Calculated properties

Fe<sub>3</sub>Rh<sub>4</sub>Ge in P4/mmm by r²SCAN => volume 13.3 Å³ per atom